DFT-PBEsol run on monoclinic B₂MnNiP₂ (Pm, No. 6), -2.4% biaxial strain in the (010) plane finished: average DOS within approximately ±0.2 eV of the Fermi level = 0.452 states/eV per atom, spin polarisation of the electronic states near the Fermi level = -2.43 %, largest local spin magnetic moment μ_spin = 1.411 Bohr magnetons, E_strain = 13.39 meV atom⁻¹, half-trace of the in-plane stress tensor (compression negative) = -8.377 GPa
DFT-PBE run on TaMoC2 (P4/mmm) finished: average DOS within approximately ±0.2 eV of the Fermi level = 0.472 states/eV per atom, Hill-averaged shear modulus GH = 193.4 GPa, Hill-averaged Young's modulus = 484.7 GPa, second-order elastic constant C11 = 579.3 GPa, second-order elastic constant C12 = 251.6 GPa, second-order elastic constant C13 = 153.3 GPa
RPBE run on ZrTiSe4 (P-4m2), at 3 GPa (remark: doubtful) finished: average DOS within approximately ±0.2 eV of the Fermi level = 0.098 states/eV per atom
DFT-r2SCAN run on Pb3C2Ge (P3m1) (remark: doubtful: the k-mesh, or the interpolation on it, may be too coarse) finished: average DOS within approximately ±0.2 eV of the Fermi level = 0.206 states/eV per atom
r2SCAN+rVV10 run on hexagonal Br₃Ru (P6₃/mcm, No. 193), +2.4% biaxial strain in the (0001) plane finished: average DOS within approximately ±0.2 eV of the Fermi level = 0.713 states/eV per atom
RPBE run on diamond-cubic Ge (Fd3̄m, No. 227) (remark: doubtful) finished: average DOS within approximately ±0.2 eV of the Fermi level = 0.027 states/eV per atom
DFT-PBE run on CoNi3Si4 (Pm) finished: average DOS within approximately ±0.2 eV of the Fermi level = 0.266 states/eV per atom
DFT-PBE run on tetragonal Al₄Au₄BaZr (P4mm, No. 99), at 4 GPa finished: average DOS within approximately ±0.2 eV of the Fermi level = 0.505 states/eV per atom
optB88-vdW run on tetragonal LiMn₂O₄Sc (P4/mmm, No. 123) (remark: not the ground state) finished: average DOS within approximately ±0.2 eV of the Fermi level = 0.294 states/eV per atom, spin polarisation of the electronic states near the Fermi level = -61.39 %, largest local spin magnetic moment μ_spin = 3.027 Bohr magnetons
DFT-PBE run on rhombohedral BiO₃Ru (R3c, No. 161), +0.75% uniaxial strain along [0001] finished: average DOS within approximately ±0.2 eV of the Fermi level = 0.708 states/eV per atom, E_strain = 0.108 meV atom⁻¹, axial stress under uniaxial loading (tensile positive) = 0.626 GPa
rVV10 run on rhombohedral CPbSiSn (R3m, No. 160), on the lattice of GeSiCSn finished: average DOS within approximately ±0.2 eV of the Fermi level = 0.358 states/eV per atom, Fermi-surface average of vF = 8.684 10⁵ m/s
DFT-PBE run on orthorhombic Ge₂Si₂TaTi₃ (Pmmm, No. 47) finished: average DOS within approximately ±0.2 eV of the Fermi level = 0.621 states/eV per atom
DFT-PBEsol run on monoclinic Al₄Ni₃ (C2/m, No. 12) finished: average DOS within approximately ±0.2 eV of the Fermi level = 0.489 states/eV per atom
DFT-PBEsol run on cubic CTi finished: average DOS within approximately ±0.2 eV of the Fermi level = 0.151 states/eV per atom, Fermi-surface average of vF = 5.582 10⁵ m/s, intraband plasma frequency ωp (isotropic average) = 3.549 eV, directionally averaged resistivity–mean free path product = 24.04 10⁻¹⁶ Ω m²
DFT-r2SCAN run on PbGePAs (R3m) finished: average DOS within approximately ±0.2 eV of the Fermi level = 0.327 states/eV per atom, Fermi-surface average of vF = 9.169 10⁵ m/s
DFT-PBEsol run on YHf2Zr (Pmm2) finished: average DOS within approximately ±0.2 eV of the Fermi level = 0.821 states/eV per atom, Fermi-surface average of vF = 2.787 10⁵ m/s
r2SCAN+rVV10 run on monoclinic Si₄Ti₂WZr (Pm, No. 6) finished: average DOS within approximately ±0.2 eV of the Fermi level = 0.493 states/eV per atom
DFT-PBEsol run on tetragonal Sb₂SrV (I4/mmm, No. 139), -0.5% biaxial strain in the (110) plane finished: average DOS within approximately ±0.2 eV of the Fermi level = 0.684 states/eV per atom, largest local spin magnetic moment μ_spin = 1.256 Bohr magnetons, E_strain = 0.266 meV atom⁻¹, half-trace of the in-plane stress tensor (compression negative) = -0.453 GPa
DFT-r2SCAN run on cubic InTe (Fm3̄m, No. 225) finished: average DOS within approximately ±0.2 eV of the Fermi level = 0.473 states/eV per atom, Fermi-surface average of vF = 9.565 10⁵ m/s
TPSS run on tetragonal Ti₂W (I4/mmm, No. 139), +1.5% biaxial strain in the (001) plane finished: average DOS within approximately ±0.2 eV of the Fermi level = 1.754 states/eV per atom, Fermi-surface average of vF = 2.582 10⁵ m/s
LDA (VWN) run on trigonal AgAlCu (P3m1, No. 156), at 6 GPa finished: average DOS within approximately ±0.2 eV of the Fermi level = 0.299 states/eV per atom, Fermi-surface average of vF = 9.277 10⁵ m/s
WC run on orthorhombic AlCuRu₂ (Pmn2₁, No. 31) finished: average DOS within approximately ±0.2 eV of the Fermi level = 0.855 states/eV per atom
DFT-PBE run on hexagonal CSi (P6₃/mmc, No. 194), +2% uniaxial strain along [11-20], other dimensions held finished: average DOS within approximately ±0.2 eV of the Fermi level = 0.110 states/eV per atom, E_strain = 5.624 meV atom⁻¹, axial stress under uniaxial loading (tensile positive) = 10.54 GPa
PW91 run on Mn2Ir3Au3 (P-4m2) finished: average DOS within approximately ±0.2 eV of the Fermi level = 0.847 states/eV per atom, spin polarisation of the electronic states near the Fermi level = 42.36 %, largest local spin magnetic moment μ_spin = 3.696 Bohr magnetons